Simulation summary

At the r2SCAN molecular dynamics level, the recoil ejection of Cl from the surface of initially bare Mo(100), then modified (added Cl: 1.3 per nm²) (kick along the outward normal to the Cl atom, which has 2 Cl-Mo bonds to the surface and is outermost, 0.79 nm² cell at 0 K, one trajectory after a recoil of 4.892 eV) (remark: the fragment may still share charge with the slab where its flight was stopped) shows a greatest force pulling the Cl back of 2.10 eV/Å, a rise of the Cl at the greatest force of 0.69 Å, an angle of its flight from the normal (as the Cl comes clear) of 0 degrees, a kinetic energy of its lateral motion (as the Cl comes clear) of 0.00 eV, a kinetic energy of the slab (as the Cl comes clear) of 0.05 eV and a largest displacement in the slab (as the Cl comes clear) of 0.06 Å.